LDA predicts that GeSn₂N₄ in P2₁/m has a theoretical density of 5.895 g cm⁻³, a ⟨d_NN⟩ of 1.909 Å, a cell parameter a of 8.440 Å, a lattice parameter b of 3.279 Å, a unit-cell parameter c of 8.524 Å and a lattice parameter β (conventional cell) of 119.0 deg.